DFT results

tetragonal rutile tin dioxide, Li(i), net charge +1 e by PBEsol => nearest-neighbor Li–O distance (4 O atoms) 1.86 Å, stretching force constant between lithium and each of its 4 nearest oxygen atoms 3.6 eV/Å², nearest-neighbor Li–Sn distance (4 Sn atoms) 2.65 Å, stretching force constant between lithium and each of its 4 nearest tin atoms 3.3 eV/Å²